| Formula | Case | Theory | Remark | Result |
|---|---|---|---|---|
| gallium phosphide | Si–Si complex (Si_Ga–Si_Ga), most favourable atomic arrangement for each defect charge | hybrid DFT (HSE06) | not checked against measurements | lowest principal value of the force dipole tensor at defect charge q = +1, Fermi level at the top of the valence band (positive when it dilates the crystal) -8.2 eV; second-largest principal value of the elastic dipole tensor P_ij at q = +1 with the Fermi level at the valence band edge (positive sign for expansion) -7.7 eV; largest elastic dipole eigenvalue at charge +1, Fermi energy at the valence-band maximum (positive if the lattice expands) 5.1 eV |
| CuAu-type InGaAs2 | In antisite on the As site, ordered alloy, lowest-energy configuration for each charge state | DFT (r2SCAN) | the spin is unsure; not checked against measurements | lowest principal value of the force dipole tensor at defect charge q = +2, Fermi level at the top of the valence band (positive when it dilates the crystal) 2.7 eV; second-largest principal value of the elastic dipole tensor P_ij at q = +2 with the Fermi level at the valence band edge (positive sign for expansion) 3.2 eV; largest elastic dipole eigenvalue at charge +2, Fermi energy at the valence-band maximum (positive if the lattice expands) 16.9 eV |